Calculated properties

[TASK on r2SCAN geometries] GaAs (space group F-43m) doped with 8.1×10²⁰ cm⁻³ C occupying 3.7% of the As sublattice, non-SOC calculation, ordered array of neutral impurities, host at its undoped r2SCAN lattice constants (remark: not checked against measurements): conduction valley offset ΔE_L from the band edge (undoped host) = 0.337 eV, L-valley energy shift with respect to the CB edge due to doping = 0.222 eV
[r2SCAN] GaAs (space group F-43m) doped with 6.9×10²⁰ cm⁻³ Sn occupying 3.12% of the Ga sublattice, non-SOC calculation, ordered array of neutral impurities, host at its undoped r2SCAN lattice constants (remark: not checked against measurements): conduction valley offset ΔE_L from the band edge (undoped host) = 0.409 eV, L-valley energy shift with respect to the CB edge due to doping = 0.002 eV
[LAK on r2SCAN geometries] SiGe (F-43m) with Tl on 6.25% of the Si sites (1.5×10²¹ cm⁻³), ordered alloy, periodic array of neutral dopants, at the undoped r2SCAN lattice, no spin-orbit coupling (remark: not checked against measurements): conduction valley offset ΔE_L from the band edge (undoped host) = 0.450 eV, L-valley energy shift with respect to the CB edge due to doping = 0.025 eV
[LAK on r2SCAN geometries] SiGe (space group F-43m) doped with 8.7×10²⁰ cm⁻³ Sn occupying 3.7% of the Si sublattice, chemically ordered alloy, periodic neutral impurities, r2SCAN lattice of the undoped host, spin-orbit coupling neglected (remark: not checked against measurements): conduction valley offset ΔE_L from the band edge (undoped host) = 0.451 eV, L-valley energy shift with respect to the CB edge due to doping = 0.010 eV